amorphous HfO2 with 6.7 OH per 100 Å² of surface, reaction HfCl4 → HfCl4* (between the inhibitors) at a full inhibitor layer of pinacolborane (bound by HBpin + H* → BC6H12O2* + H2; 3.3 per nm²), less one molecule per cell,, cell footprint 1.19 nm²; r²SCAN+rVV10 (remark: not checked against measurements; one patch of a glass that a learned potential made); ΔE_r for forming the adsorbed products from the non-interacting reactants -1.90 eV
TiN (100), bare, reaction Mo(CO)6 → Mo(CO)5* + CO* at a full inhibitor layer of acetylacetone (enol) (bound by Hacac → C5H7O2* + ½ H2; 3.4 per nm²), less one molecule per cell,, cell footprint 1.78 nm²; r²SCAN+rVV10 (remark: not checked against measurements); ΔE_r for forming the adsorbed products from the non-interacting reactants -0.44 eV
W(110) (clean surface), reaction C6H13F3NSi* → C3H4F3* + C3H9NSi* at a full inhibitor layer of (dimethylamino)dimethyl(3,3,3-trifluoropropyl)silane (bound by SiMe2(C2H4CF3)(NMe2) → SiC6H13NF3* + CH3*; 1.3 per nm²), cell footprint 1.48 nm²; optB88-vdW//r²SCAN+rVV10 (remark: r2SCAN+rVV10 missed its lab check on layers' densities and losses; the products may lie far above their lowest places); heat of reaction at the DFT energy level (ΔE), to adsorbed products 0.14 eV
methylated amorphous SiO2 (a model of SiOCH), with 2.8 Si-CH3 and 1.4 OH per nm², reaction O-[C3H9Si]* + AlH3(NMe3) → O-AlH2(NMe3)* + [C3H9Si]H (AlH3(NMe3) = trihydrido(trimethylamine)aluminium) at a full inhibitor layer of (dimethylamino)trimethylsilane (bound by SiMe3(NMe2) + H* → SiC3H9* + C2H7N; 0.7 per nm²), 1.45 nm² cell; rev-vdW-DF2//r²SCAN+rVV10 (remark: not checked against measurements; one patch of a glass that a learned potential made; the slab may have a lower form); ΔE_r for forming the adsorbed products from the non-interacting reactants -0.88 eV; reaction energy between isolated reactants and isolated products -0.61 eV
bare Ru(0001), reaction C4H11O3Si* + H2 → Si(nBu)(OH)3 + H* at a full inhibitor layer of butyltrihydroxysilane (bound by Si(nBu)(OH)3 → SiC4H11O3* + ½ H2; 5.1 per nm²), 1.57 nm² cell; r²SCAN+rVV10 (remark: this method missed its lab check on layers' densities and losses; other bonds change too); ΔE_r for forming the adsorbed products from the non-interacting reactants 0.09 eV; reaction energy between isolated reactants and isolated products 1.91 eV; desorption energy of the gaseous by-product 1.82 eV